Computed values

When gaseous WF4 (name: tungsten tetrafluoride) is calculated with B2GP-PLYP-D3(BJ)//ωB97X-D3(BJ), the electronic energy of the triplet relative to the singlet is 0.58 eV.
We ran B2GP-PLYP-D3(BJ)//ωB97X-D3(BJ) on gaseous Cu(O2CH)2⁺ (singlet, cation of: bis(formato)copper) and found that its electronic energy of the triplet relative to the singlet is 1.08 eV.